Simulation summary

When an O atom (neighbours In at 2.07 Å (which has 5 O), In at 2.08 Å (6 O), In at 2.09 Å (5 O)) in In₂O₃ (amorphous) (defect-free, quenched sample 2) is calculated with HSE06 ΔSCF on r2SCAN geometries (remark: not checked against measurements; a learned potential made the glass), the oxygen 1s core-level binding energy minus its mean value in the film without defects is -0.55 eV.

We ran PBEsol (partly with r2SCAN force constants) + T-matrix and Boltzmann transport on substitutional Nb in C (carbon) (No. 227) (charge +1, Nb relaxed off the site, no free-carrier scattering) (remark: the same calculation in r2SCAN missed its lab check on dopants that give free carriers; from a small supercell, whose images affect the defect strongly) and found that its lattice thermal conductivity κ_L (300 K, 1e17 defects/cm³) is 2280 W m⁻¹ K⁻¹, its phonon thermal conductivity at 300 K and a defect density of 1 × 10¹⁸ cm⁻³ is 2080 W m⁻¹ K⁻¹, its lattice thermal conductivity (LTC) with 1 × 10^19 defects/cm^3 at T = 300 K is 1330 W m⁻¹ K⁻¹ and its κ_latt(300 K) at a defect concentration of 1×10²⁰ cm⁻³ is 431 W m⁻¹ K⁻¹.

When migration of atomic nitrogen out toward the Al-terminated (001) face of θ-phase CuAl₂ (1.4 N atoms/nm², from its most stable site up to 2.15 Å deep to that on the surface) is calculated with BEEF-vdW on rescaled rev-vdW-DF2 geometries (remark: not checked against measurements), the effective barrier for the overall process, ZPE not included is 0.71 eV.

We ran HSE06-D3(BJ)//r2SCAN+rVV10 on the reaction Mg* + 2 Cl* + CH3CN(g) → Mg vacancy + MgCl2(CH3CN)(g) at a top Mg atom (originally bonded to 5 Cl) on MgCl₂(101̄4) slab (1.56 nm² cell) (remark: not checked against measurements) and found that its ΔE_rxn per atom removed (overall reaction) is 2.38 eV.

We ran r2SCAN + T-matrix on As on Si's site in 4H-SiC (P63mc) (4H polytype, quasi-cubic (k) Si site, charge +1) (remark: not checked against measurements; the defect's scattering is probably a little low; a weak resonance can come from the cell's size) and found that its phonon-scattering resonance frequency f_res is 6.5 THz.

We ran DFT (r2SCAN) on a Ga atom (neighbours O at 1.91, 1.92, 2.01 and 2.03 Å; H at 1.61 Å; nearest metal Ga at 2.93 Å; 1.61 Å from the defect) at an O vacancy holding two H (charge +2; as one H on metal and a hydroxyl; the missing O was bonded to 3 Ga; nearest metals Ga at 1.6 Å, Ga at 2.1 Å, Ga at 2.7 Å, Ga at 2.9 Å and In at 3.4 Å) in a-InGaZnO₄ obtained at a quenching rate of 3 K ps⁻¹ (remark: such values missed their lab check; a learned potential made the glass; includes a lasting rearrangement of the glass) and found that its ⁷¹Ga C_Q is -24.2 MHz and its η (EFG) is 0.51.

We ran r2SCAN+rVV10 on rev-vdW-DF2 geometries on an ordered monolayer of the thiol C10H5F17S (R-SH → RS* + ½ H2, R = 1H,1H,2H,2H-perfluorodecyl) on clean ruthenium (0001) surface (2.27 molecules per nm², 1 per cell) (remark: not checked against measurements) and found that its ΔE_rxn per molecule (vs uncoated surface + gas, negative if favourable) is -3.15 eV and its Φ_bare is 5.16 eV.

When AB-type thermal ALD of Rh on Rh(111) (A = Rh(CO)2(EtCp), B = HCHO) (doses: 10 Pa for 2 s then 100 Pa for 10 s, with 5 s purges) is calculated with a mean-field microkinetic model on rev-vdW-DF2 (worse than guessing on published processes) (remark: this model missed its lab check; the model has no sink for the precursor's carbon, so any that stays limits growth; by-products leave only because the model's crowding weakens their binding; self-limited growth, with solid C favoured), the net Rh growth per cycle at 400 °C is 1.1 atoms/nm².

We ran r2SCAN-D4//ωB97X-D3(BJ) on the gas-phase dissociative ionization e⁻ + GaMe2(AsH3) → GaMe2⁺ + AsH3 + 2 e⁻ (remark: not checked against measurements) and found that its reaction threshold energy from thermochemistry at 0 K is 6.28 eV.

We ran transition-state theory on r2SCAN+rVV10 on MoCl5 adsorbed on a full inhibitor layer of acetylacetone (enol) (bound by Hacac → C5H7O2* + ½ H2; 2.7 per nm²), less one molecule per cell, on pristine Cu(111) (1.48 nm² cell, gas at 10 Pa) (remark: not checked against measurements; with estimated vibrations) and found that its log10(θ) at adsorption-desorption equilibrium for the intact molecule, 400 °C, reactions ignored is 0.0.

When O on N's site next to a vacancy of Al in wurtzite AlN (P63mc) (charge -1, spin 1/2, about C1 symmetry, nucleus: Al with 4 N at 1.87 to 1.90 Å, 1.87 Å from the atom with the most spin) is calculated with DD-PBE0 on HSE06 geometries, the e²qQ/h of ²⁷Al is 3.72 MHz and the local spin population from Voronoi analysis is 0.000 electrons.

When the band of the rock of CH3 bonded to N (the highest in wavenumber of 3 such; 3 modes per cell) at the reacting site after the step N-H* + Hf(NMe2)4 → N-Hf(NMe2)3* + HNMe2 on β-Si₃N₄(0001) with 6.0 NH₂/nm² and 6.0 NH/nm² (1.5 nm² cell) is calculated with DFT-PBEsol (remark: such values missed their lab check in r2SCAN+rVV10; the product may have lower forms), the harmonic band position averaged over modes with intensities as weights is 1211 cm⁻¹.